Compound & Symmetry & Case & Theory & Remark & Result \\
\hline
(101) face of α-cristobalite (SiO$_{2}$) bearing 4.9 single silanols (≡Si–OH) per square nanometre & - & reaction O-SiH(NMe2)2* + NH2 → O-Si(NMe2)2* + NH3 (hydrogen abstraction by a radical; following O-H* + SiH(NMe2)3 → O-SiH(NMe2)2* + HNMe2; the grafted Si is bonded to one O of the surface), 1.63 nm² supercell & HSE06-D3(BJ)//r2SCAN+rVV10 with a ωB97M-V cluster correction & not checked against measurements; no other adsorption site was searched & adsorption energy before reaction (negative if bound) -0.31 eV \\
zinc-blende GaP & - & arsenic at an interstitial site (As$_{\mathrm{i}}$) & DD-RSH-CAM & the guest may have taken a host atom's site & distance from the As atom to its nearest neighbour, P (charge +3) 2.40 Å; distance from the As atom to its nearest neighbour, P (charge +2) 2.40 Å; distance from the As atom to its nearest neighbour, P (charge +1) 2.41 Å \\
4H-SiC & - & silicon–chlorine complex (Si$_{\mathrm{C}}$–Cl$_{\mathrm{C}}$), 4H polytype, charge +3, C1 symmetry, local vibrational mode: the 2nd highest of 2, in a phonon gap & r²SCAN & its lab check passed, but had no case like this & harmonic wavenumber 689 cm-1; harmonic wavenumber (³⁰Si in place of ²⁸Si at the defect's Si) 679 cm-1; harmonic wavenumber (³⁰Si in place of ²⁸Si at a Si 2.14 Å from the defect's Si) 684 cm-1 \\
CH2NC adsorbed on Ni/Si-terminated NiSi(111) & - & - & r2SCAN+rVV10//rev-vdW-DF2 & the same calculation in rev-vdW-DF2 missed its lab check & formation energy (against CH4(g), NH3(g) and H2(g)) 2.86 eV \\
the reaction CH2CH* → CH2* + CH* on Si-terminated PtSi(011) (axes b < a < c) & - & - & harmonic transition-state theory on optB88-vdW//rev-vdW-DF2 & the same calculation in rev-vdW-DF2 missed its lab check on barriers & log10 of the forward rate constant in s⁻¹ (200 °C) -10.9; log10 of the forward rate constant in s⁻¹ (300 °C) -6.9; log10 of the forward rate constant in s⁻¹ (400 °C) -4.1 \\
a-Al$_{2}$O$_{3}$ with an OH site density of 7.2 sites/nm² & - & reaction [C3H7O]* + MoCl5 → Cl* + [C3H7O]MoCl4 at a full inhibitor layer of isopropanol (bound by iPrOH + OH* → C3H7O* + H2O; 3.6 per nm²), less one molecule per cell,, 10 Pa gas pressure, 1.11 nm² cell & transition-state theory on rev-vdW-DF2//r2SCAN+rVV10 & not checked against measurements; an unconfirmed saddle; one patch of a glass that a learned potential made; the slab has a lower form; with estimated vibrations & Arrhenius activation energy of the reaction from the adsorbed state (400 °C) 0.18 eV; log10 of the rate constant of the reaction from the adsorbed state in s⁻¹ (400 °C) 11.9; log10 of the reverse rate constant in s⁻¹ (400 °C) 8.0; log10 of the reaction probability per collision (400 °C) -2.3 \\
bare Cu(111) & - & reaction HfCp(NMe2)3 → Hf(C5H5)(NMe2)2* + NMe2* (HfCp(NMe2)3 = (cyclopentadienyl)tris(dimethylamido)hafnium) at a full inhibitor layer of hexafluoroacetylacetone (enol) (bound by Hhfac → C5HO2F6* + ½ H2; 2.7 per nm²), less one molecule per cell,, 1.48 nm² cell & r2SCAN+rVV10 & an unconfirmed saddle; the inhibitors move aside, over an unknown barrier & Bader charge of the reacting Cu atom at the transition state 0.22 e; Bader charge of the reacting Hf atom at the transition state 2.27 e; Bader charge of the reacting N atom at the transition state -1.12 e \\
gas-phase dissociation Cr(acac)3⁻ → Cr(acac)2⁻ + acac & - & acac: acetylacetonato & ωB97M-V//ωB97X-D3(BJ) & not checked against measurements; a ground state's spin is unsure; spin-contaminated & dissociation energy at 0 K 3.57 eV \\
formation of the NF$_{3}$⁺/O⁻ ion pair in electron collisions with free F$_{3}$NO molecules & - & - & ωB97M-V//ωB97X-D3(BJ) & not checked against measurements & thermochemical threshold energy at 0 K 13.87 eV \\
Al(CH$_{3}$CH(CH$_{2}$)CH$_{3}$)F$_{2}$ adsorbate on RhAl(110) with mixed Al/Rh termination & - & - & RPBE//rev-vdW-DF2 & the same calculation in rev-vdW-DF2 missed its lab check on binding energies & harmonic free energy of adsorption at 10 Pa (200 °C) 0.42 eV; harmonic free energy of adsorption at 10 Pa (300 °C) 0.71 eV; harmonic free energy of adsorption at 10 Pa (400 °C) 1.00 eV \\
a-InGaZnO$_{4}$ cooled at a rate of 270 × 10¹² K/s & - & O atom (bonded to 2 Ga and 1 Zn; 3.36 Å from the defect) at an O vacancy holding two H (charge +2; as one H on metal and a hydroxyl; the missing O was bonded to 3 Zn; nearest metals Zn at 1.8 Å, Zn at 2.2 Å, Zn at 2.5 Å, Zn at 3.2 Å and In at 3.7 Å) & r²SCAN & not checked against measurements; a learned potential made the glass; without the cell's charged background, about 0.2 eV higher per unit of positive charge; with the core hole its sign may differ & initial-state O 1s binding-energy shift (relative to its element's mean in the defect-free film) -0.19 eV; initial-state O 1s binding-energy shift (relative to the same atom without the defect) -0.07 eV \\
CO adsorbed on the Pt(111) surface & - & - & detailed balance with unit sticking on RPBE//rev-vdW-DF2 & the same calculation in rev-vdW-DF2 missed its lab check on binding energies & log10 of the desorption rate constant in s⁻¹ (200 °C) 1.8; log10 of the desorption rate constant in s⁻¹ (300 °C) 4.2; log10 of the desorption rate constant in s⁻¹ (400 °C) 6.0 \\
clean NiAl(110) surface & - & surface Al atom (bonded to 6 Ni and 2 Al, and to N of the adsorbate; 0.6 Å above the adsorbate-free surface's top heavy atom) beside intact adsorbed HfCp(NMe2)3, surface coverage 1.08 nm⁻² & RPBE ΔSCF on r2SCAN+rVV10 geometries & its lab check passed, but had no case like this; its calibration, in a metal, may not carry over & core-level Al 2p3/2 binding energy (from the Fermi level, calibrated to one measured line) 72.78 eV \\
a-In–Ga–Zn–O with cation ratio In:Ga:Zn = 1:2:1 & - & In atom (with a share of the trapped electrons; neighbours O at 2.15, 2.17 and 2.18 Å; H at 2.43 Å; nearest metal Ga at 2.68 Å; 1.63 Å from the defect) at an O vacancy holding one H (charge -1; as H on metal; the missing O was bonded to 1 In and 2 Ga; nearest metals In at 1.6 Å, Ga at 1.7 Å, Ga at 2.0 Å, Zn at 3.4 Å and In at 3.8 Å) & HSE06 on r2SCAN geometries & such values missed their lab check, which had only other elements; a learned potential made the glass; metals trap two of the electrons, and in HSE06 such forms are almost never as stable as charge +1 & quadrupole coupling C_Q of ¹¹⁵In -406 MHz; field-gradient asymmetry η 0.47 \\
F_O defect in a-In-Zn-O (In/Zn = 1/2) & - & O site, originally CN = 4 with r(O–Zn) = 1.88, 1.92, 1.94, 2.12 Å & HISS & a learned potential made the glass; not checked against measurements; one site in one model & transition level below conduction band (+1/-1) -1.04 eV \\
reaction NiCp(NO)* → Ni(cyclo[CCHCHCHCH])(NO)* + H* on Ni(111) & - & - & RPBE//rev-vdW-DF2 & this method puts whole depositions too far uphill; a ligand is bound by another atom than usual & reaction energy (each species adsorbed separately) 0.21 eV \\
atomic O adsorbed on diamond(100)-(2×1), with one H on each dimer atom & - & coverage 0.99 per nm², reacted: OH (with H from the surface, on C) & r2SCAN+rVV10 & - & net Bader charge on the adsorbate's original atoms -1.14 e; vacuum level shift on adsorption 0.07 eV; magnitude of the adsorbate's Hirshfeld spin moment 0.00 μB \\
α-Si3N4 & P31c & Ge on Si's site, on the 6c site with 4 N neighbours at a mean 1.74 Å & r2SCAN with HSE06 band edges & the host's gap may be too narrow & transition level above valence band (0/-2) 4.97 eV; transition level below conduction band (0/-2) 1.16 eV \\
the aqueous cleavage of the Si-C bond of Si(CH3)3-CH3 (a cluster model of a low-k organosilicate) by HF & - & 3 further explicit waters, etchant at 1 mol/L, direct path with no adduct & LC-ωPBE-D3(BJ)/SMD//B3LYP-D4 & this method missed its lab check; the change with temperature is unreliable & log10 of the Eyring rate per bond in s⁻¹ (80 °C, 1 mol/L of etchant) -12.1 \\
La2Ir7 & R-3m & r2SCAN structure & PBEsol & - & mean Fermi velocity 2.67 ×10⁵ m/s \\
gaseous Ru(NH3) & - & name: ammineruthenium & B2GP-PLYP-D3(BJ)//ωB97X-D3(BJ) & the singlet is spin-contaminated, so the true gap may differ much; a ground state's spin is unsure & electronic energy of the singlet relative to the quintet 0.43 eV \\
gaseous Te(NMe2) & - & name: (dimethylamido)tellurium & ωB97X-D3(BJ) & - & Te-N distance 1.963 Å \\
hydroxylated m-ZrO$_{2}$(-111), bridging OH coverage 4.5 nm⁻² & - & reaction [C4H8O]H* + Hf(NMe2)4 → [C4H8O]Hf(NMe2)3* + HNMe2 (Hf(NMe2)4 = tetrakis(dimethylamido)hafnium) at a full inhibitor layer of butanal (bound by butanal + H* → C4H9O*; 3.0 per nm²), less one molecule per cell,, 1.33 nm² supercell & optB88-vdW//r2SCAN+rVV10 & not checked against measurements; the separated products may be too high & reaction energy (from the separated reactants to the separated products) -1.29 eV \\
aqueous reaction with reactants H$_{2}$O$_{2}$ and GeH$_{2}$(OH)(SiH$_{3}$) and products H$_{2}$O and GeH(OH)$_{2}$(SiH$_{3}$) & - & 1 M undissociated species in pure water, implicit solvent only & PBE0-D3(BJ)/SMD//B3LYP-D4 & checked against only a few measurements & Gibbs energy of reaction at 25 °C -369.8 kJ/mol \\